Calculated properties

- SrB2Se4 in Cc: r2SCAN me* 1.20 m₀
- Se3Sn2Sr in Pmc2_1: r2SCAN+rVV10 volume per atom 28.1 Å³/atom
- Mo5As4 in I4/m: r2SCAN position of the reflectivity dip 490 nm, dip reflectivity R_dip 45 %
- Al4Fe3 in C2/m: r2SCAN electronic DOS at the Fermi energy 0.28 per eV per atom
- CsF6ScV in Imma: r2SCAN+U saturation magnetic polarisation Js 0.23 T
- Ru3V2Zn in P4/mmm: r2SCAN imaginary part of the interband dielectric function at 3 eV 29, imaginary part of the interband dielectric function at 5 eV 11
- Au3Ba2PtSn4 in P-4m2: r2SCAN electronic DOS at the Fermi energy 0.47 per eV per atom
- SrPd4As3 in P4/mmm: r2SCAN volume per atom 18.7 Å³/atom
- Cr3GeN in P-42_1m: r2SCAN formation enthalpy -0.32 eV atom⁻¹
- IrMoPtTa in Pmmm: r2SCAN modulus of rigidity 164 GPa, tensile modulus 416 GPa, Poisson's ratio 0.27, volumetric mass density 17.9 g/cc, B 300 GPa, Ranganathan–Ostoja-Starzewski anisotropy index 0.83
- La4Cu3Ge in Pmm2: r2SCAN mean atoms-in-molecules (AIM) charge on La 1.15 e, mean atoms-in-molecules (AIM) charge on Cu -1.04 e, mean atoms-in-molecules (AIM) charge on Ge -1.47 e
- MgNi4Al8 in I4/mmm: r2SCAN mean atoms-in-molecules (AIM) basin volume for Mg 6.0 Å3, mean atoms-in-molecules (AIM) basin volume for Ni 22.0 Å3, mean atoms-in-molecules (AIM) basin volume for Al 10.7 Å3